Simulation summary

With DFT-PBEsol, we obtain for orthorhombic MgCdZn8O10 (space group Cmmm) (remark: doubtful: it relaxed to a cell whose proportions differ from the given one's by over 8%) an energy of mixing ΔE_mix (reference states: MgZn4O5 and CdZn4O5, both in space group I4/mmm) of 9.390 meV per atom.